Computed values

compound	symmetry	case	functional	remark	result
TiAl	P4/mmm	interstitial C, most stable site, C next to 2 Al and 4 Ti	r2SCAN	run without spin, though r2SCAN would give the crystal moments	d_min(C-Al) 2.05 Å; d_min(C-Ti) 2.07 Å; C offset from the nearest ideal Ti position 1.99 Å
tetragonal titanium trialuminide (TiAl3)	I4/mmm	C at a vacancy trap on the Ti sublattice, C next to 4 Al and 1 Ti	r2SCAN	-	d_min(C-Al) 1.96 Å; d_min(C-Ti) 2.01 Å; distance from C to the nearest ideal Ti lattice site (vacant) 1.87 Å
cubic scandium trialuminide (Al3Sc)	Pm-3m	interstitial C atom (C_i), most stable site, C next to 4 Al and 2 Sc	r2SCAN	-	d_min(C-Al) 2.02 Å; d_min(C-Sc) 2.17 Å; C offset from the nearest ideal Al position 2.04 Å